First-principles data

- 4H-SiC (space group P63mc), Al-Al pair (Al_Si–Al_Si), on two quasi-cubic Si lattice sites, total spin moment 2 μB in the 0 charge state and 1 μB in the -1 charge state, a metastable rather than ground state in the -1 charge state: HISS (remark: the spin is unsure) offset ΔQ of the potential energy curve minima for charge states 0 and -1 0.73 amu^½ Å, peak atomic displacement for the 0/-1 charge-state pair 0.07 Å
- beta-Ga2O3 (space group C2/m), Ca on Ga's site next to a vacancy of O, on the O site with 3 Ga neighbours at a mean 1.91 Å and the Ga site with 6 O neighbours at a mean 2.00 Å, net spin 0 μB at charge +1 and 1 μB at charge 0: HISS (remark: one charge is never the lowest (negative U)) offset ΔQ of the potential energy curve minima for charge states +1 and 0 8.89 amu^½ Å, peak atomic displacement for the +1/0 charge-state pair 1.00 Å
- baddeleyite (ZrO2), O-site C, oxygen site having 4 zirconium neighbours, mean distance 2.21 Å, excess of spin-up over spin-down worth 0 μB at charge 0 and 1 μB at charge -1, charge 0 relaxed to a metastable form: HSE (remark: one charge is never the lowest (negative U)) offset ΔQ of the potential energy curve minima for charge states 0 and -1 6.00 amu^½ Å, peak atomic displacement for the 0/-1 charge-state pair 0.95 Å
- cubic GaAs, Ga-site Ir, M_tot = 2 μ_B at q = 0, M_tot = 3 μ_B at q = -1: DD-r²SCAN (remark: the spin is unsure) offset ΔQ of the potential energy curve minima for charge states 0 and -1 2.24 amu^½ Å, peak atomic displacement for the 0/-1 charge-state pair 0.09 Å
- hexagonal La2O3 (space group P-3m1), interstitial O, net spin 1 μB at charge +1 and 0 μB at charge 0: HSE (remark: one charge is never the lowest (negative U)) offset ΔQ of the potential energy curve minima for charge states +1 and 0 3.69 amu^½ Å, peak atomic displacement for the +1/0 charge-state pair 0.17 Å
- InGaZnO4 (space group P2/m), H-vacancy pair (H_i–V_In), cation-ordered model, 6-fold O-coordinated In site, mean neighbour distance 2.19 Å, spin moment 2 μB at charge +2 and 1 μB at charge +1: r²SCAN (remark: the same atoms are lower as another defect; one charge would lose its carrier to a band) offset ΔQ of the potential energy curve minima for charge states +2 and +1 10.97 amu^½ Å, peak atomic displacement for the +2/+1 charge-state pair 1.84 Å
- α-quartz SiO2, Na-Ge pair (Na_i–Ge_Si), total magnetic moment 1 μB for q = 0 and 0 μB for q = -1, metastable configuration at q = -1: HISS (remark: one charge is never the lowest (negative U)) offset ΔQ of the potential energy curve minima for charge states 0 and -1 3.29 amu^½ Å, peak atomic displacement for the 0/-1 charge-state pair 0.36 Å
- monoclinic HfO2 (space group P21/c), oxygen–hafnium divacancy (V_O–V_Hf), oxygen site having 3 hafnium neighbours, mean distance 2.08 Å, excess of spin-up over spin-down worth 0 μB at charge -2 and 1 μB at charge -3, charge -3 relaxed to a metastable form: HSE offset ΔQ of the potential energy curve minima for charge states -2 and -3 3.89 amu^½ Å, peak atomic displacement for the -2/-3 charge-state pair 0.36 Å
- alpha-Al2O3 (space group R-3c), Al-site vanadium, M_tot = 2 μ_B at q = 0, M_tot = 3 μ_B at q = -1: DD-r²SCAN offset ΔQ of the potential energy curve minima for charge states 0 and -1 0.99 amu^½ Å, peak atomic displacement for the 0/-1 charge-state pair 0.09 Å
- β-Si3N4, O-Hf pair (O_i–Hf_Si), total magnetic moment 1 μB for q = -1 and 0 μB for q = -2, metastable configuration at q = -1: r²SCAN (remark: one charge is never the lowest (negative U)) offset ΔQ of the potential energy curve minima for charge states -1 and -2 1.40 amu^½ Å, peak atomic displacement for the -1/-2 charge-state pair 0.11 Å
- diamond-cubic Ge (space group Fd-3m), Si-vacancy complex (V_Ge–Si_Ge), M_tot = 2 μ_B at q = -2, M_tot = 1 μ_B at q = -3: HSE (remark: the spin is unsure; the pair isn't bound at some charges; depends on the cell's size) offset ΔQ of the potential energy curve minima for charge states -2 and -3 2.38 amu^½ Å, peak atomic displacement for the -2/-3 charge-state pair 0.13 Å
- N on O's site near the interface of amorphous HfO2 on amorphous In3GaZn2O8, 0.5 Å into the amorphous HfO2 from interface 1, at a site bonded to 2 Hf + 1 In + 1 Zn: HSE (remark: one site in one model; includes a wider rearrangement of the stack; not converged with the cell's size; this method missed its lab check; includes rebonding) total mass-weighted displacement, +4/-1 36.7 amu^½ Å
- tetragonal SrTiO3 (space group I4/mcm), Pd on Ti's site, net spin 1 μB at charge -1 and 2 μB at charge -2: DD-r²SCAN (remark: depends on the cell's size; may include a distortion of the host itself) offset ΔQ of the potential energy curve minima for charge states -1 and -2 2.24 amu^½ Å, peak atomic displacement for the -1/-2 charge-state pair 0.17 Å
- wurtzite GaN, vacancy-Fe pair (V_Ga–Fe_Ga), M_tot = 2 μ_B at q = 0, M_tot = 3 μ_B at q = -1: HISS (remark: the spin is unsure; may be a broken-symmetry spin state) offset ΔQ of the potential energy curve minima for charge states 0 and -1 1.81 amu^½ Å, peak atomic displacement for the 0/-1 charge-state pair 0.11 Å
- interstitial H near the interface of amorphous HfO2 on amorphous In2O3, 0.9 Å into the amorphous In2O3 from interface 1, bonded to 1 O at charge +1, bonded to 2 In at charge -1: HSE (remark: one site in one model; one charge is only metastable; its depth differs with its charge; this method missed its lab check; includes rebonding) total mass-weighted displacement, +1/-1 19.5 amu^½ Å
- rutile (TiO2), Ti-site Rh, M_tot = 3 μ_B at q = +2, M_tot = 2 μ_B at q = +1: DD-r²SCAN (remark: depends on the cell's size) offset ΔQ of the potential energy curve minima for charge states +2 and +1 3.55 amu^½ Å, peak atomic displacement for the +2/+1 charge-state pair 0.16 Å
- HfZrO4 (space group Pc), Ag on Hf's site, net spin 2 μB at charge +1 and 1 μB at charge 0, in a metastable form at charge 0: DD-r²SCAN (remark: the same atoms are lower as another defect) offset ΔQ of the potential energy curve minima for charge states +1 and 0 2.95 amu^½ Å, peak atomic displacement for the +1/0 charge-state pair 0.15 Å
- wurtzite AlN (space group P63mc), Al-site Hf, M_tot = 1 μ_B at q = 0, M_tot = 2 μ_B at q = -1: HSE (remark: the spin is unsure) offset ΔQ of the potential energy curve minima for charge states 0 and -1 2.23 amu^½ Å, peak atomic displacement for the 0/-1 charge-state pair 0.13 Å
- wurtzite ZnO (space group P63mc), N on O's site next to a vacancy of Zn, net spin 0 μB at charge +3 and 1 μB at charge +2, in a metastable form at charge +2: r²SCAN (remark: it has rearranged away from the named sites; the same atoms are lower as another defect; one charge is never the lowest (negative U)) offset ΔQ of the potential energy curve minima for charge states +3 and +2 3.45 amu^½ Å, peak atomic displacement for the +3/+2 charge-state pair 0.21 Å
- O interstitial defect near the Al2O3–Al0.25Ga0.75N(0001) interface, 3.8 Å into a-Al2O3, interface 1 = Ga-face (0001) Al0.25Ga0.75N in contact with Al2O3, 2 Al + 1 O bonding in the 0 charge state, 3 Al bonding in the -2 charge state: HSE (remark: one site in one model; a metastable level; this method missed its lab check; includes rebonding) total mass-weighted displacement, 0/-1 3.5 amu^½ Å
- diamond cubic Si (space group Fd-3m), Au on Si's site next to B on Si's site, net spin 1 μB at charge +1 and 2 μB at charge 0: HISS (remark: the spin is unsure) offset ΔQ of the potential energy curve minima for charge states +1 and 0 1.43 amu^½ Å, peak atomic displacement for the +1/0 charge-state pair 0.08 Å
- zircon-type HfSiO4, Hf-site Ge, M_tot = 1 μ_B at q = +1, M_tot = 0 μ_B at q = 0: HISS offset ΔQ of the potential energy curve minima for charge states +1 and 0 2.80 amu^½ Å, peak atomic displacement for the +1/0 charge-state pair 0.16 Å
- zinc-blende ZnS, Zn vacancy, M_tot = 1 μ_B at q = -1, M_tot = 0 μ_B at q = -2: r²SCAN (remark: one charge is never the lowest (negative U); less sure for a partly filled level) offset ΔQ of the potential energy curve minima for charge states -1 and -2 1.13 amu^½ Å, peak atomic displacement for the -1/-2 charge-state pair 0.05 Å
- zinc-blende Si0.5Ge0.5, vacancy-B pair (V_Si–B_Si), ordered alloy, total magnetic moment 1 μB for q = -2 and 0 μB for q = -3: r²SCAN (remark: the spin is unsure; the same atoms are lower as another defect; the pair isn't bound at some charges; one charge would lose its carrier to a band) offset ΔQ of the potential energy curve minima for charge states -2 and -3 3.00 amu^½ Å, peak atomic displacement for the -2/-3 charge-state pair 0.19 Å